- Mg<sub>2</sub>Br<sub>3</sub>Cl, 2D slab: rev-vdW-DF2 electron affinity χ 3.38 eV
- SnSiS<sub>2</sub>Se<sub>2</sub>, 2D slab: DFT-r2SCAN (remark: doubtful) electron affinity χ 5.74 eV
- Bi<sub>2</sub>OS<sub>2</sub>, 2D slab: HSE06@PBE electron affinity χ 4.10 eV
- Ti<sub>2</sub>MoS<sub>4</sub>Se<sub>2</sub>, 2D slab: DFT-PBEsol (remark: doubtful) electron affinity χ 6.06 eV
- WMoSe<sub>4</sub>, 2D slab: DFT-PBEsol electron affinity χ 3.82 eV
- MoSe2, sheet, +0.5% uniaxial strain in its plane, at right angles to a shortest lattice vector: DFT-PBE electron affinity χ 3.92 eV
- Bi<sub>3</sub>SbSe<sub>6</sub>, 2D slab, -1% in-plane uniaxial strain perpendicular to the shortest lattice vector: rSCAN (remark: doubtful) electron affinity χ 4.96 eV
- GeS<sub>2</sub>, 2D slab, in-plane strain: +1.6%, biaxial: DFT-HSE06 electron affinity χ 4.15 eV
- SnS, 2D slab: vdW-DF2 electron affinity χ 3.19 eV
- SrBiSe<sub>2</sub>F, 2D slab: DFT-PBEsol electron affinity χ 4.51 eV
- SnBiSbTe<sub>4</sub>, 2D slab, in-plane strain: +2%, biaxial: DFT-PBEsol electron affinity χ 4.63 eV
- Sn<sub>2</sub>Cd<sub>2</sub>P<sub>2</sub>IBr, 2D slab: DFT (LDA) (remark: doubtful) electron affinity χ 4.66 eV
- HfO<sub>2</sub>, 2D slab: DFT-HSE06 electron affinity χ 2.48 eV
- Ga4TeSSe2, atomically thin sheet: DFT-PBEsol (remark: doubtful) electron affinity χ 4.10 eV
- WSe<sub>2</sub>, 2D slab: DFT-PBE electron affinity χ 3.54 eV
- SnSSe, 2D slab, in-plane strain: +2.4%, biaxial: HSE06@PBE (remark: doubtful) electron affinity χ 4.92 eV
- ScSbSe2Te, sheet: DFT-HSE06 (remark: doubtful) electron affinity χ 4.61 eV
- Sb<sub>4</sub>S<sub>3</sub>Se<sub>3</sub>, 2D slab: DFT (LDA) electron affinity χ 5.42 eV
- CdI<sub>2</sub>, 2D slab: PBE+D3 electron affinity χ 3.87 eV
- Bi<sub>2</sub>Te<sub>3</sub>, 2D slab: DFT (LDA) electron affinity χ 4.59 eV
- CdSMoO<sub>6</sub>, 2D slab: DFT-r2SCAN electron affinity χ 5.81 eV
- Sb4Se3Te3, sheet: DFT-PBE electron affinity χ 4.65 eV
- PtS2, sheet: DFT (LDA) electron affinity χ 4.76 eV
- MgPbO<sub>2</sub>, 2D slab, in-plane strain: +1%, biaxial: DFT-PBEsol (remark: doubtful) electron affinity χ 2.37 eV
- H<sub>4</sub>MgCdO<sub>4</sub>, 2D slab, in-plane strain: +4%, biaxial: DFT-PBE electron affinity χ 1.59 eV
- VSeTe, 2D slab, in-plane strain: +0.5%, biaxial: DFT-PBEsol electron affinity χ 5.18 eV
- HfZrSn<sub>2</sub>S<sub>8</sub>, 2D slab: WC electron affinity χ 5.43 eV
- SnSe2, sheet: DFT-HSE06 electron affinity χ 5.05 eV
- HfNBr, 2D slab: DFT-r2SCAN electron affinity χ 3.93 eV
- In<sub>3</sub>Ga<sub>5</sub>Se<sub>8</sub>, 2D slab, in-plane strain: -1%, biaxial: DFT (LDA) (remark: doubtful) electron affinity χ 4.03 eV
- ZrPtS<sub>4</sub>, 2D slab: DFT (LDA) electron affinity χ 5.42 eV
- BiSb3Te6, sheet, +3% biaxial strain in its plane: DFT-PBEsol electron affinity χ 4.80 eV